First-principles data

Crystal & Symmetry & System & Method & Remark & Result \\
\hline
marcasite-type OsP2 & Pnnm & (010) surface, 14.7 Å film & WC & doubtful: it includes the strain energy of another functional's geometry & surface energy 2.13 J/m2 \\
Ge3SiO8 & P2/m & - & rVV10 & - & electron effective mass 0.26 m_e \\
ordered Ge$_{0.75}$Si$_{0.25}$ & R3m & - & LDA & doubtful: it includes the strain energy of another functional's geometry & formation energy 0.01 eV/atom \\
Sc3InGaN5 & Cm & - & PBE & - & formation energy -1.00 eV/atom \\
ordered SnS$_{1.5}$Se$_{0.5}$ & P2$_{1}$/m & - & PET-OMAD-S+D3(BJ) (machine-learned potential) & - & volume 21.8 Å³/atom \\
Si2GeSn & P3m1 & neutral Sn-on-Si antisite (next to 3 Ge and 1 Si), 32-atom cell & PBEsol & - & density of states within about 0.4 eV of the Fermi level 0.100 states/eV per atom \\
MnBiSe2I & C2/m & - & SCAN & doubtful: it includes the strain energy of another functional's geometry & formation energy -0.60 eV/atom \\
AlTaO$_{4}$ (aluminum tantalate) & P2/c & V$_{\mathrm{Ta}}^{0}$, relative to the pure elements, supercell of 24 atoms & PBE & doubtful: it includes the strain energy of another functional's geometry & formation energy 16.52 eV \\
TaMoN$_{2}$ & P3 & V$_{\mathrm{Ta}}^{0}$ (3-fold site), 36-atom supercell & r2SCAN & - & mean outward shift of the defect site's first shell of neighbours -0.003 Å; largest shift of a host atom 0.066 Å \\
Ga$_{2}$AlAs$_{2}$Sb & Pmn2$_{1}$ & (100) face, 4.1-Å-thick slab & vdW-DF-C09 & - & computed smallest direct gap 1.654 eV \\
rutile GeO2 & P42/mnm & P substituting for O, 1 in 16 & PBE & - & net spin moment of the cell 0.969 μB; largest spin moment on one atom 0.332 μB \\
ordered Mo$_{0.75}$W$_{0.25}$SSe & R3m & Br$_{\mathrm{Se}}$ (next to 3 Mo), substitution level 1/8 & r²SCAN+D3(BJ) & - & substitution energy 1.16 eV \\